Simulation summary

Q: What does RPBE//r2SCAN+rVV10 give for the etch step (*Si)2SiBr2 + HBr(g) → (*Si)SiBr3 + *SiH (HBr breaking the Si-Si back bond; once the site has reacted with 1 HBr) on (2×1)-reconstructed Si(100) carrying one Br on every dimer atom (lateral cell area of 1.18 nm²) (remark: not checked against measurements; includes the strain of a crowded layer)?
A: The adsorption energy of the reactant in the initial state, negative when bound is 0.06 eV and the energy of the product relative to the separated reactants is 0.73 eV.